- reaction H2O* + O* → 2 OH* on N-terminated ε-TaN(10-11): r2SCAN+rVV10//rev-vdW-DF2 (remark: the same calculation in rev-vdW-DF2 missed its lab check) E_a relative to separately adsorbed reactants 0.46 eV
- zinc-blende SiGe [F-43m], vacancy of Ge next to interstitial F, an ordered alloy, net spin 0 μB at charge +1 and 1 μB at charge 0: HISS (remark: the same atoms are lower as another defect; one charge is never the lowest (negative U); such barriers missed their lab check, and real ones can be far lower) Marcus activation energy for hole capture by the defect in charge state 0 0.00 eV
- low-density a-InGaZnO4 (ρ = 5.24 g/cm³), Zn atom (neighbours O at 1.94, 1.96 and 1.97 Å; nearest metal Ga at 2.81 Å; 2.0 Å from the defect) at an O vacancy (charge +1; the missing O was bonded to 1 In, 1 Ga and 1 Zn; nearest metals Ga at 1.5 Å, Zn at 2.0 Å, In at 2.4 Å, Zn at 3.0 Å and In at 3.6 Å): HSE06 on r2SCAN geometries (remark: not checked against measurements; a learned potential made the glass; the isotropic part lacks core polarization; this form is never the stable one in HSE06) contact hyperfine coupling to the Zn-67 nucleus 130 MHz, zinc-67 principal hyperfine parameter A of smallest magnitude 118 MHz, principal value of A(⁶⁷Zn) with the second-largest magnitude 126 MHz, principal ⁶⁷Zn HFCC (largest in magnitude) 145 MHz
- Ni5Al3 [Cmmm], O substituting for Al in an off-center position, the Al 4j position (a < b): LAK + defect scattering theory (remark: not checked against measurements) orientationally averaged specific residual resistivity (dilute limit) 31.1 μΩ cm per at.%
- ZrO2 [P42/nmc], F on O's site: HSE06 (remark: the host's gap may be too narrow; this method missed its lab check) (1+/1−) defect level above the top of the valence band 5.41 eV, (1+/1−) defect level below the bottom of the conduction band 0.33 eV
- amorphous Si3N4 with 4.3×10¹⁴ cm⁻² NH2 and 4.3×10¹⁴ cm⁻² NH, reaction Ru(PhEt)(Et-chd) → Ru(PhEt)* + Et-chd (Ru(PhEt)(Et-chd) = (1-ethyl-1,4-cyclohexadiene)(ethylbenzene)ruthenium) at a full inhibitor layer of acetylacetone (enol) (bound by Hacac + NH2* → C5H7O2* + NH3; 3.4 per nm²), 1.16 nm² supercell: rev-vdW-DF2//r2SCAN+rVV10 (remark: not checked against measurements; from a constrained structure, not a true saddle; its edge-sharing tetrahedra may be unusually reactive; one patch of a glass that a learned potential made; the slab has a lower form) transition-state energy referenced to the reactants at infinite separation 4.95 eV, increase in TS energy caused by the inhibitor, relative to the uninhibited surface, each at its best site 3.46 eV
- thermal ALD of TiSi2 on Si-terminated C54-TiSi2(111) using a TiBr4/Si2Cl6/H2 pulse sequence, doses: 10 Pa for 2 s then 100 Pa for 10 s then 100 Pa for 10 s, with 5 s purges: a mean-field microkinetic model on optB88-vdW//rev-vdW-DF2 (worse than guessing on published processes) (remark: this model missed its lab check; saturation is unsure, as dense layers rebuild the surface; no growth of TiSi2; that may be false, as this functional puts deposition too far uphill) net Si deposition per ALD cycle at 100 °C 0.00 atoms/nm², net Ti deposition per ALD cycle at 100 °C 0.00 atoms/nm², net Si deposition per ALD cycle at 200 °C 0.00 atoms/nm², net Ti deposition per ALD cycle at 200 °C 0.00 atoms/nm²
- amorphous phase of In-Ga-Zn-O with 1:2:1 cation stoichiometry, O atom (bonded to 1 In, 1 Ga and 1 Zn; 3.50 Å from the defect) at interstitial H (charge -1; as a hydroxyl; nearest metals Zn at 2.5 Å, Zn at 2.5 Å, Zn at 2.5 Å, Ga at 3.2 Å and Ga at 3.2 Å): LAK on r2SCAN geometries (remark: such values missed their lab check; a learned potential made the glass; metals trap two of the electrons, and in HSE06 such forms are almost never as stable as charge +1; includes a lasting rearrangement of the glass) nuclear quadrupole coupling constant C_Q of ¹⁷O 4.51 MHz
- bond scission of adsorbed SiH2CH3 that gives CH3* and SiH2* on the Si-terminated (10-12) surface of TaSi2: harmonic transition-state theory on RPBE//rev-vdW-DF2 log10(k_1/s⁻¹), forward step, T = 200 °C 2.7, log10(k_1/s⁻¹), forward step, T = 300 °C 4.5, log10(k_1/s⁻¹), forward step, T = 400 °C 5.8, log10 of the reverse reaction rate per site in s⁻¹ at unit coverages and 300 °C 5.6
- the reaction O2* → 2 O* on Ir(111): harmonic transition-state theory on rev-vdW-DF2 (remark: this method missed its lab check on barriers) log10(k_1/s⁻¹), forward step, T = 200 °C 11.9, log10(k_1/s⁻¹), forward step, T = 300 °C 12.1, log10(k_1/s⁻¹), forward step, T = 400 °C 12.3, log10 of the reverse reaction rate per site in s⁻¹ at unit coverages and 300 °C -8.4, log10 of the reaction probability per incident gas molecule at 300 °C 0.0
- gas-phase reaction CH3CHCH2 → CH2CHCH2 + H: a collision-limit estimate on PBE0-D3(BJ) with Lindemann falloff (remark: not checked against measurements) log10 of an upper bound on the rate constant in s⁻¹ at 300 °C, in 100 Pa of N2 -15.4
- Cl on the Ni site at the (011) twin boundary in MnP-type NiSi, solute concentration per unit boundary area: 1.51 nm⁻²: PBEsol (remark: not checked against measurements) energy of segregation from the same kind of site in bulk NiSi to the most stable site (negative if bound) -0.81 eV
- initially bare rutile TiO2(110), after adsorbing 1.7 HCl per nm², 1.15 nm² cell: RPBE//r2SCAN+rVV10 (remark: sensitive to the slab's thickness) vacuum level offset between the modified and unmodified surfaces (modified minus unmodified), referenced to the bulk-like region of the slab 0.27 eV
- the reaction CCHC(C)CHO* → CCHC(C)CO* + H* on Ru(10-11): harmonic transition-state theory on rev-vdW-DF2 (remark: this method missed its lab check on barriers) log10(k_1/s⁻¹), forward step, T = 200 °C 6.7, log10(k_1/s⁻¹), forward step, T = 300 °C 7.9, log10(k_1/s⁻¹), forward step, T = 400 °C 8.7, log10 of the reverse reaction rate per site in s⁻¹ at unit coverages and 300 °C 6.7
- monoclinic HfO2 [P21/c], oxygen self-interstitial, charge -2, atom: Hf with 8 O at 2.05 to 2.36 Å, 2.1 Å from the defect: r2SCAN ΔSCF (remark: such values missed their lab check, which had only other elements; the frozen core may make Hf's shifts 10 to 20% too large) E_B(Hf 4f) − E_B(Hf 4f, perfect crystal) -0.64 eV, initial-state Hf 4f binding-energy shift with respect to the pristine crystal -0.57 eV, final-state contribution to the Hf 4f core-level shift relative to the perfect crystal -0.07 eV
- gaseous SiCpH⁺, doublet, cation of: (cyclopentadienyl)hydridosilicon: ωB97X-D3(BJ) q_Hirshfeld(Si) 0.48 e, charge on the Cp moiety from Hirshfeld population analysis 0.52 e, Hirshfeld charge of the lone H atom attached to the central Si atom 0.00 e, Hirshfeld spin density on Si 0.56, Cp spin population (Hirshfeld) 0.25, Hirshfeld spin population on the terminal H atom bonded to the central Si 0.20